First-principles data

[DFT (r2SCAN)] ZrSnS2Se2 [Cm], under biaxial strain of -3% in the (010) plane: longest distance from Sn to its first shell of neighbours = 2.701 Å, strain normal to the (010) plane = 2.044 %
[hybrid DFT (HSE06)] intermetallic CaLa2Ag6 [P6/mmm], ε_[11-20] = -1.6%, uniaxial: volume = 25.1 Å³/atom
[DFT (PBEsol)] intermetallic Fe5CoRh2 [I4/mmm], under biaxial strain of -2.25% in the (001) plane: strain normal to the (001) plane = 2.764 %
[DFT-LDA] InScN2 (indium scandium nitride) [P3m1] (remark: doubtful: it includes the strain energy of another functional's geometry): energy relative to the P-3m1 order with 50% unlike pairs = 4.292 meV/atom
[HSE06+D3] C5FeO5 [C2/c], at 1 GPa (remark: doubtful: two programs disagree under rVV10): mean electron effective mass = 3.21 m_e
[rVV10] C6H8Al2O4 [P-1], at 3 GPa: theoretical smallest direct gap = 3.268 eV
[DFT (r2SCAN)] NiCuF6 (nickel copper fluoride) [R-3] (remark: doubtful): net magnetic moment = 0.12 μB/atom
[PET-MAD-S 1.6 (machine-learned potential)] CuCd2ScTe4 (copper cadmium scandium telluride) [I-42m]: elastic constant C44 = 16.33 GPa, Poisson's ratio (Hill average) = 0.390, longitudinal speed of sound in a polycrystal = 3.296 km/s, transverse speed of sound in a polycrystal = 1.402 km/s, elastic Debye temperature = 147.7 K
[DFT (r2SCAN)] Cs2CdGeO4 [I-4]: bulk modulus = 55 GPa
[DFT (r2SCAN)] Ti3Pt3Ge2Si [Imm2], (001) biaxial strain, ε∥ = +1.6%, ε⊥ = 0: hole mass (harmonic mean over directions) = 0.665 m_e, energy relative to the unstrained cell = 9.541 meV/atom, mean in-plane stress, positive in tension = 5.538 GPa
[DFT (PBEsol)] intermetallic Ni2CuIn2 [P-3m1], under biaxial strain of +3% in the (0001) plane: volume = 16.1 Å³/atom
[DFT (PBEsol)] Ta4MoRuC2N4 [Cm], under biaxial strain of +1% in the (001) plane: volume = 11.4 Å³/atom
[rev-vdW-DF2] SnGeSe4 [C2/m] (remark: doubtful: two programs disagree under rev-vdW-DF2): volume = 24.9 Å³/atom
[DFT (PBEsol)] Nb8Ni3Pt [C2/m]: density of states within about 0.4 eV of the Fermi level = 0.826 states/eV per atom, shear modulus (Hill average) = 70.20 GPa, Young's modulus (Hill average) = 189.0 GPa, Poisson's ratio (Hill average) = 0.346, longitudinal speed of sound in a polycrystal = 5.470 km/s, transverse speed of sound in a polycrystal = 2.653 km/s
[hybrid DFT (HSE06)] CsRb3Ir2Sb4 (cesium rubidium iridium antimonide) [Amm2]: theoretical band gap = 0.49 eV
[DFT (PBEsol)] Pb3SnO [Pm-3m]: density of states within about 0.2 eV of the Fermi level = 0.208 states/eV per atom
[DFT (PBEsol)] W3Hf2Ta3C8 (tungsten hafnium tantalum carbide) [P2/m]: density of states within about 0.4 eV of the Fermi level = 0.309 states/eV per atom
[PET-OMat-S (machine-learned potential)] intermetallic Ti2NbNi3 [Amm2]: lowest optical phonon at the zone centre (negative if imaginary) = 59.74 cm⁻¹
[RS-DDH] C20H10N2 [P-1], at 6 GPa: theoretical band gap = 1.54 eV
[hybrid DFT (HSE06)] MgSn3N4 [Pm-3m]: formation energy = 0.32 eV/atom
[DFT (r2SCAN)] Ag2SiS3 [P2_1/c], ε_[010] = +3%, uniaxial: hole mass (harmonic mean over directions) = 2.008 m_e, energy relative to the unstrained cell = 2.130 meV/atom, uniaxial stress, positive in tension = 1.054 GPa
[DFT (r2SCAN)] Sr3Sc2ZrO9 [P-3m1]: density of states within about 0.4 eV of the Fermi level = 0.720 states/eV per atom
[DFT (r2SCAN)] CaB2O3F2 [P31m], cell parameters taken from SrB2O3F2: mean electron effective mass = 0.62 m_e
[hybrid DFT (HSE06)] intermetallic Ca2MgRu2 [Immm]: density of states within about 0.2 eV of the Fermi level = 0.264 states/eV per atom, shear modulus (Hill average) = 33.45 GPa, Young's modulus (Hill average) = 87.44 GPa, Poisson's ratio (Hill average) = 0.307, longitudinal speed of sound in a polycrystal = 5.079 km/s, transverse speed of sound in a polycrystal = 2.681 km/s
[MGGAC] Sn3Ge2Si3 [P3m1], at 2 GPa: density of states within about 0.2 eV of the Fermi level = 0.126 states/eV per atom
[rSCAN] C4H4Cl2 [P-1], at 4.5 GPa: mean electron effective mass = 0.84 m_e
[HSE03] Mg6RuS6O2 [I4/mmm] (remark: doubtful: differences from other cells or methods may come from unequal k-meshes, smearings or other settings): largest spin moment on one atom = 1.329 μB
[HSE06@PBE] SnSi3O8 [C2], +3% biaxial strain in the (001) plane (remark: doubtful: the cell's symmetry or starting geometry may have kept it from a lower structure): theoretical smallest direct gap = 5.475 eV
[DFT (r2SCAN)] intermetallic Ta5Nb4 [Fmmm], ε_[010] = -0.75%, uniaxial: longest distance from Ta to its first shell of neighbours = 2.882 Å
[hybrid DFT (HSE06)] Ca3Ta2O3S4 [P63]: density of states within about 0.4 eV of the Fermi level = 0.214 states/eV per atom
[DFT (r2SCAN)] D022 NbPd3 [I4/mmm], under biaxial strain of -2.4% in the (001) plane: reflectance at 589 nm = 54.11 %, refractive index at 589 nm = 4.724, extinction coefficient at 589 nm = 2.900, refractive index at 193 nm = 0.931, extinction coefficient at 193 nm = 2.331
[rVV10] C8H7Cl4N2O2 [P21/m], at 3 GPa (remark: without LO-TO splitting): highest zone-center phonon frequency = 3425 cm-1